DFT results

crystal, space group, functional, number of 3d electrons per scandium atom in filled states, "scandium 3d band centre (filled states only, Fermi level at zero) [eV]", number of 3d electrons per titanium atom in filled states, "titanium 3d band centre (filled states only, Fermi level at zero) [eV]", number of 3d electrons per vanadium atom in filled states, "vanadium 3d band centre (filled states only, Fermi level at zero) [eV]"
VTi₂Sc, No. 123, r2SCAN, 1.8, -1.20, 2.9, -1.25, 4.0, -1.38